Calculated properties

Zr₂NbN₃ in Immm, orthorhombic, (010)-oriented surface, 6.8 Å slab by PET-OMat-S (machine-learned potential) => surface energy γ 1.1 J/m2
TiPtSi₂ in Pmn2₁, orthorhombic, (100)-oriented surface, 3.6 Å slab by PET-MAD-S 1.6 (machine-learned potential) => surface energy γ 1.4 J/m2
Ga₂AlSbAs₂ in Imm2, orthorhombic, (010)-oriented surface, 8.3 Å slab by PBE+D3(BJ) (remark: doubtful: it includes the strain energy of another functional's geometry) => surface energy γ 0.8 J/m2
MoPt2-type VPt₂, (010)-oriented surface, 3.8 Å slab by DFT-PBEsol (remark: doubtful: it includes the strain energy of another functional's geometry) => surface energy γ 2.9 J/m2
LaNi2As2 in P4/nmm, (100) surface, 6.3 Å film by MACE-MPA-0 (machine-learned potential) => surface energy γ 1.0 J/m2
Ni, (001)-oriented surface, 15.6 Å slab by PET-OMat-S (machine-learned potential) => surface energy γ 2.4 J/m2 [measured: Ni (Fm-3m): mean surface energy = 1.81 J/m² (solid at melting point)]
CoFe in Imma, orthorhombic, (001)-oriented surface, 12.1 Å slab by DFT-PBE => surface energy γ 2.3 J/m2
wurtzite MgTe in P6₃mc, hexagonal, (112̄0)-oriented surface, 4.6 Å slab by PET-OMAD-S (machine-learned potential) => surface energy γ 0.3 J/m2
InGaAlP₃ in Imm2, orthorhombic, (010)-oriented surface, 8.0 Å slab by optB88-vdW (remark: doubtful: it includes the strain energy of another functional's geometry) => surface energy γ 0.9 J/m2
TaRe in Cmmm, orthorhombic, (100)-oriented surface, 7.9 Å slab by r2SCAN+SOC (remark: doubtful: it includes the strain energy of another functional's geometry) => surface energy γ 3.8 J/m2
LiScO₂ in P4₁2₁2, tetragonal, (001)-oriented surface, 9.9 Å slab by DFT-PBEsol => surface energy γ 1.3 J/m2
Hf₂Al₃ in Fdd2, orthorhombic, (100)-oriented surface, 9.5 Å slab by PET-OMAD-S (machine-learned potential) => surface energy γ 1.9 J/m2
ScGaO₃ in R3̄, rhombohedral, (112̄0)-oriented surface, 5.2 Å slab by SevenNet-l3i5 (machine-learned potential) => surface energy γ 1.2 J/m2
InAlN2 in P3m1, (11-20) surface, 8.3 Å film by PET-OMAD-S (machine-learned potential) => surface energy γ 1.4 J/m2
MgO in Fm-3m, (110) surface, 6.0 Å film by rigid-ion Morse (force field) => surface energy γ 2.0 J/m2 [measured: MgO (Fm-3m): mean surface energy = 1 J/m² (298 K, in vacuum)]
CdZnO₂ in R3m, rhombohedral, (112̄0)-oriented surface, 5.1 Å slab by MACE-MPA-0 (machine-learned potential) => surface energy γ 0.7 J/m2
CdSb in Pbca, (001) surface, 17.1 Å film by WC => surface energy γ 0.3 J/m2
LaY₃O₆ in P3m1, trigonal, (112̄0)-oriented surface, 3.7 Å slab by DFT-PBEsol => surface energy γ 1.1 J/m2
WGeSi in I4mm, (100) surface, 4.9 Å film by DFT-PBE => surface energy γ 2.1 J/m2
AuCd-type MoPt, (001)-oriented surface, 4.9 Å slab by r2SCAN+rVV10 (remark: doubtful: it includes the strain energy of another functional's geometry) => surface energy γ 2.6 J/m2
L12 NbCo3 in Pm-3m, (111) surface, 4.1 Å film by MACE-MPA-0 (machine-learned potential) => surface energy γ 2.2 J/m2
InGaZnO4 in R3m, (11-20) surface, 5.0 Å film by SevenNet-0+D3(BJ) (machine-learned potential) => surface energy γ 1.3 J/m2
FeCoNi₂ in Pmmm, orthorhombic, (110)-oriented surface, 8.0 Å slab by MACE-MPA-0 (machine-learned potential) => surface energy γ 2.2 J/m2
hexagonal ZnTe in P6₃mc, hexagonal, (112̄0)-oriented surface, 10.7 Å slab by PET-MAD-S 1.6 (machine-learned potential) => surface energy γ 0.3 J/m2 [measured: ZnTe (F-43m): surface energy = 0.56 J/m² ((110) face, fracture energy, fracture experiments)]